bare Ru(0001), reaction [C2H3O2]* + HfCp2Me2 → Me* + [C2H3O2]Hf(C5H5)2Me* (HfCp2Me2 = bis(cyclopentadienyl)dimethylhafnium) at a full inhibitor layer of acetic acid (bound by AcOH → C2H3O2* + ½ H2; 7.6 per nm²), less one molecule per cell,, 1.57 nm² cell by r²SCAN+rVV10 (remark: an unconfirmed saddle) -> QTAIM charge of the reacting Ru atom at the transition state 0.04 e, QTAIM charge of the reacting O atom at the transition state -1.30 e, QTAIM charge of the reacting Hf atom at the transition state 2.23 e, QTAIM charge of the reacting C atom at the transition state -0.38 e
α-cristobalite SiO2(101) with 4.9 single silanols per nm², reaction Mo(PhEt)2 → Mo(PhEt)* + PhEt (Mo(PhEt)2 = bis(ethylbenzene)molybdenum), 1.63 nm² cell by r²SCAN+rVV10 (remark: not checked against measurements) -> ΔE$_r$ for non-interacting reactants going to non-interacting products 2.36 eV
model of the native oxide film on cobalt, wurtzite CoO(0001) with bridging OH at a surface density of 5.7 nm⁻², tricarbonyl(trimethylenemethane)ruthenium adsorbed on a full inhibitor layer of butanethiol (bound by BuSH + OH* → C4H9S* + H2O; 5.7 per nm²), 1.40 nm² supercell, gas pressure 10 Pa by transition-state theory on HSE06-D3(BJ)//r²SCAN+rVV10 (remark: not checked against measurements; with estimated vibrations) -> base-10 logarithm of the equilibrium fractional coverage of the intact adsorbate at 250 °C, without reactions -11.2
hydroxylated ($\bar{1}$11) surface of monoclinic HfO$_2$ with terminal and bridging OH coverages of 2.3 and 2.3 nm⁻², respectively, bis(ethylcyclopentadienyl)ruthenium adsorbed on a full inhibitor layer of aniline (bound by aniline + OH* → C6H6N* + H2O; 4.6 per nm²), 1.31 nm² supercell by rev-vdW-DF2//r²SCAN+rVV10 (remark: not checked against measurements) -> non-dissociative adsorption energy (negative if bound) -0.55 eV
TiN(111), with a full layer of O in the places of the next N, and H on one O in three, bis(ethylcyclopentadienyl)ruthenium adsorbed on a full inhibitor layer of 3-hexyne (bound by hexyne + H* → C6H11*; 3.1 per nm²), less one molecule per cell,, 1.62 nm² cell, gas at 10 Pa by transition-state theory on optB88-vdW//r²SCAN+rVV10 (remark: not checked against measurements; with estimated vibrations) -> base-10 logarithm of the equilibrium fractional coverage of the intact adsorbate at 250 °C, without reactions -8.0
W (110), bare, H2O adsorbed on a full inhibitor layer of diethyl sulfide (bound by Et2S → C2H5S* + C2H5*; 2.7 per nm²), 1.48 nm² supercell by RPBE//r²SCAN+rVV10 (remark: r2SCAN+rVV10 missed its lab check on layers' densities and losses; the reference surface relaxed to a lower form) -> non-dissociative adsorption energy (negative if bound) 0.17 eV
bare CoSi2(111), ending in a Si-Co-Si trilayer, reaction HfCl4 → HfCl3* + Cl* at a full inhibitor layer of butanethiol (bound by BuSH → C4H9S* + H*; 3.6 per nm²), 1.10 nm² cell by rev-vdW-DF2//r²SCAN+rVV10 (remark: not checked against measurements; an unconfirmed saddle) -> ΔE‡ relative to the separated reactants 0.15 eV, E$_a$ from the adsorbed state 0.52 eV, change in transition-state energy due to the inhibitor (inhibited − uninhibited, most favorable site on each) 0.95 eV
disordered RuO$_2$/Ru(0001) with 3.8 OH nm⁻², a stand-in for ruthenium's native oxide, tricarbonyl(trimethylenemethane)ruthenium adsorbed on a full inhibitor layer of acetylacetone (enol) (bound by Hacac + OH* → C5H7O2* + H2O; 2.5 per nm²), less one molecule per cell,, 1.57 nm² supercell by r²SCAN+rVV10 (remark: one patch of a glass that a learned potential made) -> minimum C(molecule)–H(surface) distance 2.35 angstrom, q$_{Bader}$ of the adsorbed molecule 0.01 e